DFT results

RPBE//rev-vdW-DF2 gives the Langmuir–Hinshelwood step MoO2I2* + Zn* → MoO2I* + ZnI* on the (110) surface of Mo precovered with 14.3 Zn per nm² (1.12 nm² cell) (remark: an adsorbed state may be short-lived; it may split as it lands; no saddle, as the path falls straight to the products; the top lies below the separated reactants or products) a barrier along the proposed path, relative to the separately adsorbed reactants of -0.24 eV.
r2SCAN+rVV10//rev-vdW-DF2 gives the bimolecular surface reaction of Al(CH3)2 and WCl6 adsorbates to Al(CH3)2Cl and WCl5 adsorbates on the (110) face of tungsten (remark: the same calculation in rev-vdW-DF2 missed its lab check; no saddle was found on the path; further bonds break past the saddle) a barrier along the proposed path, relative to the separately adsorbed reactants of 0.14 eV.
r2SCAN+rVV10//rev-vdW-DF2 gives the reaction Al(C2H5)3Cl* + RuCl3* → Al(C2H5)2Cl* + Ru(C2H5)Cl3* on the Al/Ru-terminated RuAl(110) surface (remark: the same calculation in rev-vdW-DF2 missed its lab check; a bond is so stretched that an adsorbate may be little more than its pieces; the barrier may be far too high, as the path may not begin at the reactant's lowest pose; no saddle, as the path falls straight to the products; the slab's lower magnetic state isn't used) a barrier along the proposed path, relative to the separately adsorbed reactants of 0.33 eV.
rev-vdW-DF2 gives H2(ads) + Br(ads) → HBr(ads) + H(ads) on Si-terminated HfSi(210) (axes b < c < a) (remark: this method missed its lab check; probably too high; no saddle, and the path may rise further) a barrier along the proposed path, relative to the separately adsorbed reactants of 2.06 eV.
rev-vdW-DF2 predicts that the ScBr2* + H* → ScBr* + HBr* step on Sc/Si-terminated ScSi(010) in the c < a < b axis setting (remark: this method missed its lab check; no saddle, and the path may rise further; the top lies below the separated reactants or products) has a barrier along the proposed path, relative to the separately adsorbed reactants of 3.03 eV.